{"formula": "low-cristobalite SiO2(101) carrying 4.9 single (Q³) SiOH groups per 100 Å²", "case": "reaction O-SnBr3* + H2O → O-SnBr2(OH)* + HBr (co-reactant's ligand exchange; following O-H* + SnBr4 → O-SnBr3* + HBr; the grafted Sn is bonded to one O of the surface), cell area 1.63 nm²", "xc": "RPBE//r2SCAN+rVV10", "remark": "not checked against measurements", "adsorption energy before reaction (negative if bound) [eV]": -0.33, "reaction energy (from the separated reactants to the separated products) [eV]": 0.56, "reaction energy (from the separated reactants to the adsorbed products, before desorption) [eV]": 0.51, "desorption energy of the gaseous product [eV]": 0.05}